DFT results

compound, space group, case, method, remark, theoretical band gap [eV]
AuCu2Li, I-4m2, +2.4% biaxial strain in the (110) plane, N12-SX, -, 0.00
Fe7Ni3, "C2/m, monoclinic", -, DFT-PBEsol, -, 0.00
Ga6C3N2, "R-3m, rhombohedral", -, DFT-HSE06, doubtful, 0.34
CdPd5AlGa, I4mm, -, DFT (LDA), -, 0.00